Relaxed structures from a DFT study of Hf on Si's site near the interface of pseudomorphic Si0.75Ge0.25 on Si(001)

They can include metastable forms and reference structures, such as a clean host or a free molecule. Learned potentials proposed many of the starting structures, and made any amorphous part.

A periodic cell (Ge30HfSi209), relaxed in r2SCAN:
240
Lattice="12.174 0 0 0 12.174 0 0 0 32.9198" pbc="T T T"
Si 7.918 0.592 0.687
Si 11.566 1.848 0.692
Si 3.041 3.026 0.71
Si 6.681 4.28 0.69
Ge 10.345 5.468 0.71
Si 1.832 6.678 0.706
Si 5.471 7.919 0.704
Ge 9.123 9.128 0.711
Ge 0.631 10.303 0.688
Si 4.273 11.558 0.711
Ge 0.018 0.018 2.083
Si 3.666 1.206 2.076
Ge 7.312 2.434 2.082
Si 10.972 3.627 2.102
Si 2.41 4.843 2.059
Si 6.107 6.1 2.054
Si 9.751 7.299 2.113
Si 1.233 8.472 2.103
Si 4.86 9.729 2.083
Si 8.478 10.969 2.085
Ge 4.253 5.482 3.437
Si 7.914 6.697 3.435
Si 1.873 0.592 3.459
Si 5.475 1.781 3.462
Si 9.167 3.017 3.471
Si 0.609 4.261 3.455
Si 11.584 7.877 3.465
Si 3.045 9.12 3.461
Si 6.676 10.338 3.456
Ge 10.315 11.553 3.491
Ge 8.535 4.863 4.848
Si 0.011 6.064 4.849
Si 3.617 7.303 4.838
Si 7.299 8.503 4.787
Si 10.979 9.687 4.817
Si 2.471 10.954 4.819
Si 6.095 12.156 4.838
Si 9.729 1.229 4.883
Ge 1.225 2.416 4.855
Ge 4.876 3.61 4.873
Si 7.9 0.619 6.214
Si 11.554 1.797 6.249
Si 10.389 5.447 6.24
Si 1.829 6.661 6.221
Ge 5.485 7.864 6.201
Ge 9.142 9.064 6.193
Ge 0.627 10.328 6.211
Si 4.267 11.586 6.199
Si 3.039 3.026 6.279
Si 6.714 4.231 6.26
Si 3.662 1.196 7.611
Si 7.314 2.412 7.613
Si 10.983 3.624 7.606
Si 2.436 4.854 7.617
Si 6.088 6.034 7.619
Si 9.731 7.233 7.605
Si 1.223 8.469 7.589
Ge 4.885 9.756 7.605
Ge 8.552 10.957 7.608
Si 12.172 12.159 7.615
Si 1.829 0.569 8.953
Si 5.485 1.818 8.973
Si 9.164 2.992 8.957
Si 0.622 4.236 8.989
Si 4.272 5.415 8.98
Si 7.918 6.627 8.961
Ge 11.559 7.892 8.997
Ge 3.019 9.103 9.021
Si 6.72 10.341 8.989
Si 10.389 11.548 9.022
Si 1.231 2.381 10.302
Si 8.54 4.805 10.296
Si 9.736 1.188 10.362
Si 4.874 3.615 10.363
Si 0.024 6.049 10.374
Ge 3.685 7.216 10.436
Ge 7.347 8.496 10.356
Si 10.973 9.737 10.414
Si 2.386 10.955 10.374
Ge 6.119 12.169 10.383
Ge 11.589 1.771 11.744
Si 3.031 2.935 11.672
Si 6.759 4.182 11.666
Ge 10.325 5.49 11.737
Si 7.952 0.609 11.785
Si 1.804 6.603 11.803
Si 5.567 7.823 11.798
Si 9.155 9.15 11.782
Si 0.631 10.308 11.782
Ge 4.226 11.529 11.775
Si 2.261 4.633 13.05
Si 7.291 2.424 13.123
Si 6.385 5.999 13.059
Si 9.763 7.348 13.144
Si 1.288 8.485 13.149
Si 3.614 1.204 13.15
Ge 10.892 3.622 13.178
Ge 4.91 9.661 13.205
Si 8.536 10.963 13.152
Si 0.013 12.111 13.167
Hf 4.058 6.108 14.064
Si 1.82 0.571 14.522
Ge 5.415 1.95 14.535
Si 9.037 3.069 14.539
Si 0.549 4.215 14.544
Ge 11.594 7.959 14.524
Si 10.35 11.562 14.523
Si 8.002 6.747 14.555
Si 3.05 9.075 14.613
Si 6.732 10.4 14.561
Si 4.763 3.988 15.722
Si 6.059 0.056 15.9
Ge 9.705 1.233 15.91
Ge 1.225 2.415 15.936
Si 8.5 4.9 15.922
Ge 0.012 6.078 15.938
Si 7.312 8.562 15.911
Si 10.949 9.784 15.931
Si 2.435 10.949 15.915
Si 3.631 7.385 16.209
Si 3.106 3.149 17.223
Si 6.607 4.332 17.204
Si 7.856 0.632 17.298
Si 11.542 1.844 17.318
Si 10.314 5.481 17.304
Si 9.127 9.158 17.289
Si 0.6 10.377 17.29
Si 4.254 11.601 17.273
Si 1.771 6.735 17.414
Si 5.535 8.012 17.367
Si 3.653 1.292 18.598
Si 7.257 2.507 18.598
Si 12.165 0.024 18.659
Si 10.939 3.672 18.667
Si 2.427 4.878 18.677
Si 6.088 6.12 18.655
Si 9.726 7.328 18.653
Si 1.167 8.579 18.707
Si 4.882 9.823 18.692
Si 8.502 10.986 18.652
Si 1.833 0.66 19.983
Si 5.467 1.867 19.992
Si 9.089 3.075 19.991
Si 0.594 4.282 20.025
Si 4.256 5.514 20.017
Si 7.905 6.724 20.021
Si 11.524 7.951 20.045
Si 3.037 9.171 20.018
Si 6.7 10.402 20.049
Si 10.331 11.591 20.011
Si 6.084 0.059 21.381
Si 9.715 1.251 21.359
Si 1.207 2.457 21.375
Si 4.862 3.683 21.369
Si 8.512 4.894 21.374
Si 12.161 6.114 21.379
Si 3.642 7.338 21.375
Si 7.293 8.551 21.382
Si 10.923 9.776 21.394
Si 2.431 11.006 21.361
Si 7.908 0.644 22.743
Si 11.548 1.849 22.723
Si 3.036 3.071 22.729
Si 6.687 4.284 22.734
Si 10.338 5.498 22.736
Si 1.817 6.724 22.732
Si 5.468 7.939 22.737
Si 0.6 10.383 22.723
Si 4.255 11.601 22.729
Si 9.109 9.158 22.753
Si 12.159 0.026 24.09
Si 3.643 1.246 24.093
Si 7.3 2.464 24.101
Si 10.949 3.671 24.094
Si 2.427 4.894 24.09
Si 6.079 6.109 24.093
Si 9.73 7.324 24.097
Si 1.208 8.553 24.086
Si 4.86 9.769 24.089
Si 8.505 10.986 24.104
Si 1.815 0.632 25.448
Si 11.56 7.933 25.45
Si 3.036 9.154 25.447
Si 5.472 1.845 25.453
Si 9.127 3.062 25.458
Si 0.604 4.28 25.451
Si 4.254 5.496 25.45
Si 7.907 6.71 25.455
Si 6.682 10.369 25.458
Si 10.339 11.585 25.456
Si 6.075 0.018 26.816
Si 9.734 1.234 26.819
Si 1.212 2.454 26.814
Si 4.863 3.668 26.811
Si 8.515 4.884 26.817
Si 12.168 6.105 26.811
Si 3.645 7.324 26.805
Si 7.299 8.537 26.811
Si 10.95 9.755 26.813
Si 2.427 10.978 26.807
Si 7.905 0.618 28.173
Si 11.563 1.84 28.176
Si 3.042 3.056 28.172
Si 6.689 4.267 28.174
Si 10.344 5.487 28.172
Si 1.824 6.709 28.168
Si 5.473 7.92 28.165
Si 9.126 9.142 28.172
Si 0.606 10.36 28.169
Si 4.251 11.578 28.174
Si 0.002 0.01 29.53
Si 3.648 1.23 29.536
Si 7.295 2.439 29.535
Si 10.954 3.663 29.54
Si 2.434 4.882 29.528
Si 6.075 6.093 29.528
Si 9.731 7.31 29.528
Si 1.218 8.534 29.529
Si 4.868 9.744 29.522
Si 8.518 10.967 29.533
Si 1.826 0.612 30.895
Si 5.473 1.828 30.903
Si 9.124 3.042 30.893
Si 0.616 4.268 30.892
Si 4.255 5.482 30.898
Si 7.902 6.698 30.884
Si 11.563 7.911 30.878
Si 3.052 9.128 30.888
Si 6.69 10.351 30.887
Si 10.35 11.575 30.886
Si 8.494 4.865 32.238
Si 0.019 6.098 32.245
Si 7.275 8.515 32.241
Si 10.954 9.736 32.221
Si 2.473 10.961 32.239
Si 9.743 1.219 32.259
Si 1.22 2.438 32.255
Si 4.857 3.654 32.263
Si 3.65 7.304 32.264
Si 6.088 12.17 32.257

A periodic cell (Ge30HfSi209), relaxed in r2SCAN:
240
Lattice="12.174 0 0 0 12.174 0 0 0 32.9198" pbc="T T T"
Si 7.905 0.596 0.69
Si 11.554 1.849 0.697
Si 3.028 3.03 0.716
Si 6.67 4.283 0.692
Ge 10.333 5.467 0.717
Si 1.82 6.68 0.713
Si 5.461 7.922 0.708
Ge 9.113 9.131 0.715
Ge 0.62 10.305 0.695
Si 4.258 11.564 0.717
Ge 12.172 0.019 2.09
Si 3.643 1.212 2.085
Ge 7.294 2.438 2.084
Si 10.951 3.625 2.11
Si 2.39 4.845 2.067
Si 6.089 6.103 2.057
Si 9.733 7.3 2.116
Si 1.214 8.474 2.11
Si 4.84 9.734 2.084
Si 8.458 10.973 2.087
Ge 4.232 5.491 3.441
Si 7.892 6.704 3.436
Si 1.845 0.606 3.47
Si 5.453 1.794 3.463
Si 9.142 3.02 3.48
Si 0.583 4.268 3.464
Si 11.559 7.882 3.472
Si 3.024 9.129 3.464
Si 6.651 10.349 3.455
Ge 10.29 11.559 3.495
Si 3.59 7.312 4.842
Si 7.264 8.511 4.782
Si 10.942 9.693 4.82
Si 2.446 10.965 4.82
Si 6.07 12.17 4.836
Si 9.696 1.229 4.894
Ge 1.183 2.426 4.874
Ge 4.847 3.62 4.878
Ge 8.507 4.87 4.851
Si 12.151 6.068 4.859
Si 7.866 0.622 6.228
Si 1.797 6.674 6.221
Ge 5.457 7.875 6.205
Ge 9.096 9.075 6.192
Ge 0.592 10.346 6.2
Si 4.243 11.606 6.193
Si 11.502 1.817 6.273
Si 3.006 3.04 6.282
Si 6.684 4.247 6.263
Si 10.349 5.458 6.253
Si 3.633 1.211 7.61
Si 7.284 2.429 7.613
Si 10.914 3.644 7.644
Si 2.4 4.868 7.62
Si 6.051 6.044 7.628
Si 9.663 7.245 7.605
Si 1.179 8.49 7.574
Ge 4.86 9.78 7.594
Ge 8.5 10.952 7.626
Si 12.134 12.168 7.615
Si 1.795 0.584 8.944
Si 5.46 1.84 8.966
Si 9.08 3.034 9.016
Si 0.577 4.26 8.99
Si 4.23 5.434 8.986
Si 7.864 6.639 8.993
Ge 11.494 7.929 8.96
Ge 2.983 9.136 8.984
Si 6.675 10.321 9.024
Si 10.345 11.562 9.019
Si 1.204 2.397 10.292
Si 12.114 6.094 10.329
Ge 6.099 0.019 10.368
Si 9.705 1.204 10.361
Si 4.857 3.629 10.365
Si 8.412 4.835 10.394
Ge 3.639 7.271 10.395
Ge 7.248 8.464 10.425
Si 10.914 9.749 10.409
Si 2.355 10.972 10.362
Si 3.01 2.963 11.65
Ge 11.57 1.79 11.73
Ge 10.275 5.513 11.732
Si 1.718 6.728 11.69
Ge 4.206 11.566 11.748
Si 7.935 0.614 11.781
Si 6.601 4.284 11.822
Si 9.101 9.138 11.785
Si 0.579 10.341 11.758
Si 5.442 7.783 11.872
Si 2.346 4.831 12.84
Si 3.603 1.232 13.132
Si 7.323 2.449 13.11
Si 1.2 8.526 13.119
Ge 10.941 3.66 13.157
Si 9.622 7.312 13.162
Ge 4.869 9.703 13.168
Si 8.517 10.959 13.154
Si 12.171 12.14 13.154
Si 5.816 5.958 13.35
Si 1.814 0.615 14.504
Ge 5.514 1.725 14.493
Si 9.091 3.065 14.537
Si 0.674 4.289 14.452
Si 7.796 6.646 14.523
Ge 11.51 7.949 14.499
Si 2.975 9.206 14.525
Si 10.348 11.554 14.513
Si 6.732 10.311 14.55
Hf 3.651 5.272 14.965
Ge 9.743 1.225 15.907
Ge 1.267 2.47 15.893
Si 8.546 4.891 15.907
Ge 0.066 6.1 15.9
Si 7.339 8.496 15.908
Si 10.952 9.78 15.924
Si 2.419 11.01 15.899
Si 6.118 12.096 15.926
Si 5.101 3.488 16.019
Si 3.707 7.584 16.009
Si 7.906 0.597 17.306
Si 11.591 1.853 17.302
Si 3.145 3.049 17.295
Si 10.372 5.47 17.281
Si 1.904 6.756 17.305
Si 9.146 9.133 17.28
Si 0.616 10.374 17.273
Si 4.268 11.559 17.273
Si 6.814 4.259 17.366
Si 5.556 7.986 17.35
Si 2.493 4.89 18.639
Si 9.77 7.309 18.637
Si 0.022 0.017 18.65
Si 3.685 1.209 18.658
Si 7.368 2.422 18.702
Si 10.978 3.663 18.661
Si 6.115 6.103 18.66
Si 1.232 8.557 18.659
Si 4.905 9.785 18.697
Si 8.537 10.954 18.659
Si 1.851 0.614 20.014
Si 5.508 1.835 20.024
Si 0.647 4.276 19.994
Si 4.296 5.493 20.023
Si 7.946 6.708 20.013
Si 11.584 7.925 20.011
Si 3.065 9.146 20.021
Si 6.726 10.381 20.049
Si 10.368 11.574 20.01
Si 9.182 3.036 20.051
Si 6.114 0.024 21.402
Si 9.777 1.212 21.399
Si 1.244 2.448 21.366
Si 4.893 3.661 21.38
Si 8.546 4.878 21.378
Si 0.028 6.096 21.365
Si 3.671 7.317 21.378
Si 7.327 8.531 21.38
Si 10.973 9.749 21.374
Si 2.453 10.967 21.384
Si 11.601 1.832 22.743
Si 3.063 3.053 22.735
Si 6.719 4.27 22.738
Si 10.375 5.486 22.731
Si 1.844 6.704 22.736
Si 5.498 7.921 22.737
Si 9.15 9.141 22.74
Si 0.624 10.355 22.738
Si 4.279 11.575 22.744
Si 7.941 0.624 22.755
Si 0.021 0.005 24.104
Si 3.665 1.226 24.099
Si 7.324 2.447 24.106
Si 10.975 3.659 24.096
Si 2.448 4.876 24.096
Si 6.101 6.093 24.097
Si 9.759 7.309 24.094
Si 1.23 8.527 24.097
Si 4.885 9.745 24.098
Si 8.537 10.963 24.105
Si 1.842 0.615 25.463
Si 5.491 1.832 25.457
Si 9.148 3.052 25.461
Si 0.622 4.268 25.458
Si 4.273 5.482 25.455
Si 7.93 6.699 25.454
Si 11.578 7.918 25.459
Si 3.056 9.136 25.455
Si 6.707 10.351 25.46
Si 10.363 11.574 25.461
Si 6.092 0.003 26.817
Si 9.747 1.224 26.822
Si 1.225 2.441 26.82
Si 4.876 3.655 26.815
Si 8.529 4.873 26.819
Si 0.007 6.091 26.82
Si 3.659 7.307 26.812
Si 7.315 8.522 26.815
Si 10.966 9.744 26.819
Si 2.445 10.96 26.818
Si 7.915 0.611 28.176
Si 11.572 1.833 28.181
Si 3.051 3.048 28.177
Si 6.699 4.261 28.177
Si 10.352 5.479 28.178
Si 1.834 6.7 28.175
Si 5.485 7.911 28.169
Si 9.137 9.135 28.177
Si 0.618 10.351 28.176
Si 4.266 11.568 28.18
Si 0.005 0.002 29.535
Si 3.652 1.221 29.54
Si 7.298 2.432 29.539
Si 10.956 3.654 29.545
Si 2.437 4.873 29.535
Si 6.079 6.084 29.534
Si 9.735 7.303 29.533
Si 1.222 8.524 29.536
Si 4.874 9.734 29.529
Si 8.521 10.96 29.538
Si 1.825 0.609 30.899
Si 5.472 1.827 30.906
Si 9.122 3.038 30.897
Si 0.614 4.264 30.898
Si 4.254 5.479 30.903
Si 7.901 6.696 30.888
Si 11.563 7.907 30.885
Si 3.052 9.125 30.894
Si 6.69 10.348 30.893
Si 10.35 11.572 30.891
Si 8.487 4.863 32.241
Si 7.269 8.512 32.246
Si 10.947 9.733 32.226
Si 2.464 10.958 32.244
Si 9.735 1.216 32.263
Si 1.212 2.435 32.261
Si 4.848 3.651 32.268
Si 0.011 6.094 32.252
Si 3.642 7.301 32.271
Si 6.078 12.169 32.262

A periodic cell (Ge30HfSi209, charge +1, net moment 1 μB), relaxed in r2SCAN:
240
Lattice="12.174 0 0 0 12.174 0 0 0 32.9198" pbc="T T T"
Si 7.906 0.598 0.689
Si 11.555 1.851 0.696
Si 3.03 3.032 0.715
Si 6.671 4.285 0.692
Ge 10.334 5.469 0.716
Si 1.821 6.682 0.712
Si 5.461 7.924 0.707
Ge 9.114 9.132 0.714
Ge 0.622 10.307 0.694
Si 4.259 11.566 0.717
Ge 12.171 0.022 2.089
Si 3.642 1.215 2.084
Ge 7.293 2.442 2.083
Si 10.95 3.628 2.109
Si 2.389 4.848 2.066
Si 6.087 6.106 2.056
Si 9.732 7.303 2.116
Si 1.213 8.476 2.109
Si 4.839 9.737 2.084
Si 8.457 10.975 2.086
Ge 4.233 5.493 3.44
Si 7.894 6.705 3.435
Si 1.847 0.606 3.469
Si 5.455 1.795 3.462
Si 9.144 3.021 3.479
Si 0.585 4.268 3.463
Si 11.561 7.883 3.471
Si 3.025 9.13 3.463
Si 6.652 10.35 3.454
Ge 10.292 11.559 3.493
Si 6.07 -0.001 4.836
Ge 8.504 4.872 4.85
Si 3.587 7.314 4.841
Si 7.262 8.514 4.782
Si 10.941 9.695 4.82
Si 2.445 10.967 4.82
Si 9.695 1.231 4.893
Ge 1.181 2.428 4.872
Ge 4.845 3.623 4.876
Si 12.149 6.07 4.858
Si 7.868 0.622 6.228
Si 1.797 6.673 6.22
Ge 5.457 7.875 6.203
Ge 9.097 9.074 6.191
Ge 0.593 10.346 6.2
Si 4.244 11.606 6.192
Si 11.504 1.817 6.272
Si 3.007 3.04 6.28
Si 6.685 4.246 6.262
Si 10.35 5.458 6.251
Si 3.633 1.213 7.61
Si 7.283 2.431 7.613
Si 10.911 3.645 7.643
Si 2.397 4.869 7.618
Si 6.047 6.045 7.626
Si 9.66 7.245 7.604
Si 1.176 8.491 7.573
Ge 4.857 9.781 7.594
Ge 8.499 10.954 7.626
Si 12.133 12.17 7.616
Si 1.798 0.582 8.944
Si 5.462 1.839 8.965
Si 9.082 3.034 9.018
Si 0.578 4.257 8.989
Si 4.229 5.432 8.985
Si 7.863 6.637 8.991
Ge 11.495 7.926 8.96
Ge 2.983 9.133 8.982
Si 6.676 10.318 9.022
Si 10.347 11.56 9.018
Si 1.202 2.397 10.293
Si 12.11 6.091 10.327
Ge 6.098 0.018 10.368
Si 9.704 1.203 10.36
Si 4.857 3.629 10.363
Si 8.406 4.837 10.395
Ge 3.636 7.27 10.394
Ge 7.245 8.463 10.425
Si 10.912 9.749 10.409
Si 2.354 10.97 10.363
Si 3.015 2.956 11.65
Ge 11.572 1.787 11.73
Ge 10.273 5.512 11.731
Si 1.719 6.722 11.691
Ge 4.207 11.561 11.746
Si 7.936 0.612 11.78
Si 6.599 4.284 11.826
Si 9.1 9.135 11.784
Si 0.579 10.339 11.757
Si 5.441 7.78 11.871
Si 2.327 4.817 12.837
Si 3.603 1.227 13.133
Si 7.321 2.448 13.109
Si 1.196 8.524 13.119
Ge 10.932 3.658 13.153
Si 9.615 7.311 13.163
Ge 4.867 9.701 13.168
Si 8.515 10.959 13.155
Si 12.171 12.138 13.156
Si 5.802 5.958 13.355
Si 1.817 0.608 14.504
Ge 5.514 1.724 14.493
Si 9.09 3.062 14.54
Si 0.668 4.281 14.454
Si 7.79 6.643 14.524
Ge 11.508 7.944 14.499
Si 2.977 9.198 14.525
Si 10.348 11.55 14.513
Si 6.732 10.309 14.55
Hf 3.632 5.273 14.97
Ge 9.744 1.223 15.908
Ge 1.269 2.467 15.895
Si 8.543 4.89 15.907
Ge 0.061 6.097 15.9
Si 7.339 8.496 15.908
Si 10.951 9.778 15.925
Si 2.421 11.006 15.901
Si 6.118 12.095 15.927
Si 5.1 3.493 16.012
Si 3.71 7.586 16.019
Si 7.908 0.595 17.306
Si 11.593 1.851 17.303
Si 3.15 3.049 17.294
Si 10.371 5.468 17.283
Si 1.905 6.752 17.306
Si 9.147 9.132 17.281
Si 0.617 10.372 17.272
Si 4.27 11.557 17.274
Si 6.812 4.258 17.365
Si 5.561 7.985 17.355
Si 2.493 4.888 18.641
Si 9.769 7.308 18.638
Si 0.023 0.016 18.651
Si 3.686 1.21 18.658
Si 7.367 2.422 18.702
Si 10.978 3.662 18.662
Si 6.115 6.101 18.663
Si 1.231 8.558 18.658
Si 4.905 9.786 18.7
Si 8.537 10.954 18.659
Si 1.853 0.613 20.014
Si 5.51 1.833 20.025
Si 0.648 4.274 19.995
Si 4.298 5.491 20.025
Si 7.947 6.706 20.015
Si 11.585 7.922 20.011
Si 3.066 9.143 20.021
Si 6.729 10.379 20.05
Si 10.37 11.573 20.011
Si 9.182 3.034 20.051
Si 6.115 0.023 21.403
Si 9.778 1.212 21.399
Si 1.245 2.447 21.367
Si 4.894 3.66 21.381
Si 8.547 4.877 21.379
Si 0.029 6.095 21.365
Si 3.671 7.316 21.38
Si 7.327 8.53 21.381
Si 10.974 9.749 21.374
Si 2.454 10.966 21.383
Si 11.603 1.832 22.743
Si 3.065 3.052 22.736
Si 6.721 4.269 22.739
Si 10.377 5.485 22.732
Si 1.846 6.703 22.737
Si 5.5 7.92 22.738
Si 9.152 9.14 22.741
Si 0.626 10.355 22.738
Si 4.281 11.574 22.743
Si 7.943 0.623 22.755
Si 0.021 0.006 24.104
Si 3.665 1.226 24.099
Si 7.324 2.447 24.106
Si 10.976 3.659 24.097
Si 2.449 4.876 24.096
Si 6.102 6.093 24.097
Si 9.759 7.31 24.095
Si 1.23 8.528 24.097
Si 4.885 9.745 24.098
Si 8.538 10.963 24.106
Si 1.844 0.615 25.463
Si 5.493 1.832 25.457
Si 9.15 3.052 25.461
Si 0.624 4.268 25.459
Si 4.275 5.483 25.455
Si 7.932 6.7 25.454
Si 11.58 7.919 25.459
Si 3.058 9.136 25.455
Si 6.709 10.352 25.46
Si 10.365 11.574 25.462
Si 6.092 0.004 26.817
Si 9.748 1.225 26.822
Si 1.225 2.442 26.82
Si 4.876 3.656 26.815
Si 8.529 4.874 26.819
Si 0.007 6.092 26.82
Si 3.659 7.309 26.813
Si 7.315 8.524 26.815
Si 10.966 9.745 26.819
Si 2.446 10.961 26.818
Si 7.917 0.613 28.176
Si 11.574 1.834 28.181
Si 3.053 3.049 28.177
Si 6.7 4.262 28.177
Si 10.354 5.48 28.178
Si 1.835 6.702 28.175
Si 5.487 7.913 28.17
Si 9.138 9.136 28.177
Si 0.619 10.353 28.176
Si 4.267 11.569 28.18
Si 0.005 0.004 29.535
Si 3.652 1.223 29.54
Si 7.298 2.434 29.538
Si 10.956 3.657 29.545
Si 2.437 4.875 29.535
Si 6.079 6.086 29.533
Si 9.735 7.305 29.533
Si 1.221 8.527 29.536
Si 4.873 9.736 29.529
Si 8.52 10.962 29.537
Si 1.827 0.611 30.899
Si 5.473 1.829 30.906
Si 9.123 3.04 30.897
Si 0.615 4.266 30.897
Si 4.256 5.481 30.903
Si 7.903 6.698 30.888
Si 11.564 7.909 30.885
Si 3.054 9.126 30.894
Si 6.691 10.351 30.893
Si 10.351 11.574 30.89
Si 8.486 4.866 32.241
Si 7.268 8.515 32.245
Si 10.945 9.736 32.225
Si 2.464 10.961 32.244
Si 9.734 1.218 32.263
Si 1.212 2.438 32.26
Si 4.848 3.654 32.267
Si 0.01 6.096 32.251
Si 3.641 7.304 32.27
Si 6.077 12.172 32.262
